DFT results

K2HfTaO6 (No. 139) by r2SCAN => cell parameter a 5.750 Å, c-axis length 8.130 Å, mass density 6.594 g/cm^3, average nearest-neighbor distance ⟨dNN⟩ 2.176 Å
NiPtO4 (No. 164) by r²SCAN+rVV10 => cell parameter a 2.963 Å, c-axis length 25.15 Å, mass density 8.279 g/cm^3, average nearest-neighbor distance ⟨dNN⟩ 1.958 Å, minimum distance from Pt to its nearest neighbors 2.000 Å, maximum distance from Pt to its first-shell neighbors 2.001 Å
TlPbI2Br (Pmmm) by r2SCAN => cell parameter a 4.418 Å, unit cell dimension b 5.748 Å, c-axis length 8.484 Å, mass density 5.744 g/cm^3, average nearest-neighbor distance ⟨dNN⟩ 3.264 Å, minimum distance from Br to its nearest neighbors 2.874 Å
Ba2Ir3O8 (C2/m), +1.2% biaxial strain in the (001) plane by r2SCAN => cell parameter a 12.07 Å, unit cell dimension b 6.549 Å, c-axis length 5.420 Å, mass density 8.132 g/cm^3, average nearest-neighbor distance ⟨dNN⟩ 2.099 Å, minimum distance from Ir to its nearest neighbors 1.997 Å
ordered Sn2PbS0.5Te2.5 (No. 156), -3% uniaxial strain parallel to [11-20] by HSE06 => cell parameter a 4.525 Å, c-axis length 22.11 Å, mass density 6.816 g/cm^3, average nearest-neighbor distance ⟨dNN⟩ 2.995 Å, minimum distance from S to its nearest neighbors 2.761 Å, maximum distance from S to its first-shell neighbors 3.332 Å
B2SbAs (No. 8), Cm configuration, 44% heteroatomic pairs by HSE06 => cell parameter a 13.15 Å, unit cell dimension b 3.522 Å, c-axis length 8.446 Å, mass density 5.785 g/cm^3, average nearest-neighbor distance ⟨dNN⟩ 2.117 Å, conventional unit-cell parameter β 106.0 degrees
Ba2Pt2Pd2Sb3 (No. 119) by r2SCAN => cell parameter a 4.587 Å, c-axis length 21.91 Å, mass density 8.955 g/cm^3, average nearest-neighbor distance ⟨dNN⟩ 2.851 Å
KBe2F5 (No. 5), -1% uniaxial strain parallel to [001] by HSE06 => cell parameter a 8.081 Å, unit cell dimension b 4.508 Å, c-axis length 6.013 Å, mass density 2.311 g/cm^3, average nearest-neighbor distance ⟨dNN⟩ 1.672 Å, minimum distance from F to its nearest neighbors 1.488 Å
NbWRuNi5 (No. 25), -2% (001) biaxial strain by r2SCAN => cell parameter a 3.562 Å, unit cell dimension b 3.676 Å, c-axis length 7.414 Å, mass density 11.48 g/cm^3, average nearest-neighbor distance ⟨dNN⟩ 2.542 Å, minimum distance from Ni to its nearest neighbors 2.508 Å
MnFe2PtNi4 (P4/mmm) by PBEsol => cell parameter a 3.574 Å, c-axis length 7.180 Å, mass density 10.80 g/cm^3, average nearest-neighbor distance ⟨dNN⟩ 2.504 Å
NbW2S2Se4 (P3m1) by r²SCAN+D3(BJ) => cell parameter a 3.311 Å, c-axis length 19.57 Å, mass density 7.515 g/cm^3, average nearest-neighbor distance ⟨dNN⟩ 2.509 Å
YCr2Si2 (No. 139) by r2SCAN => cell parameter a 3.983 Å, c-axis length 10.71 Å, mass density 4.870 g/cm^3, average nearest-neighbor distance ⟨dNN⟩ 2.558 Å